DFT results

orthorhombic SnGe₅Si₈ (Imm2, No. 44), As_Ge (site 3 of 5), sublattice concentration 1/10
functional: TM
remark: doubtful: it includes the strain energy of another functional's geometry
energy of substitution: 0.53 eV

orthorhombic SnCuScSe₂Te (Cmcm, No. 63), In_Sn, sublattice concentration 1/6
functional: HSE06
N(E) within ~0.4 eV of EF: 0.136 states/eV per atom

tetragonal PdRhFe₂ (P4/mmm, No. 123), In_Pd, sublattice concentration 1/8
functional: PBEsol
unit cell dimension a: 2.695 angstrom
length of lattice vector c: 7.166 angstrom
average bond length at the dopant site (12 nearest neighbors): 2.715 angstrom
relative variation of the volume per atom: 0.943 %

cubic ZnPdRhFe(110) (F-43m, No. 216), 4.2 Å slab
functional: PBEsol+SOC
net spin moment: 1.02 μ_B/atom

hexagonal AlCu₃Ti₂ (P6₃/mmc, No. 194), Sn_Al, sublattice concentration 1/6
functional: r2SCAN
unit cell dimension a: 4.960 angstrom
length of lattice vector c: 7.934 angstrom
average bond length at the dopant site (6 nearest neighbors): 2.559 angstrom
relative variation of the volume per atom: 1.312 %

hexagonal diamond Si(10-11) (P6₃/mmc, No. 194), 7.3-Å-thick slab passivated with hydrogen
functional: HSE06
calculated electronic band gap: 1.70 eV
expt.: bulk Si (4H, P63/mmc): optical gap 1.2 eV (single crystal)

Sc2RuIr, (110) film, about 9 Å thick, with Ag for the outermost Ir
functional: PBEsol
N(E) within ~0.2 eV of EF: 0.597 states/eV per atom

orthorhombic SnSi₄C₂Ge₃(100) (Imm2, No. 44), 5.2 Å slab
functional: HSE06
remark: doubtful: it includes the strain energy of another functional's geometry
E_surf: 1.10 J/m2

Zr2Ti3Ge4 (P21/c)
functional: LDA
N(E) within ~0.4 eV of EF: 0.634 states/eV per atom

HfPtAl (P-62m)
functional: LDA
calculated electronic band gap: 0.00 eV

orthorhombic AgCa₂Si₃ (Fmmm, No. 69), Pt_Ag, sublattice concentration 1/4
functional: PBEsol
energy of substitution: -1.79 eV

TaNb3W3Mo (R3m)
functional: MGGAC
N(E) within ~0.4 eV of EF: 0.735 states/eV per atom